DFT results

Task: estimate the DFT (PBEsol) result for Mg₃SeTe₂ (P3m1).
Answer: lowest zone-center optical phonon frequency (negative if imaginary) 32.39 1/cm, average ε∞ 5.391 and direction-averaged n(0) 2.322

Q: What does WC give for HfSnGeSi3N8 (Pm) (at 6 GPa)?
A: The effective mass of electrons is 0.43 m_e.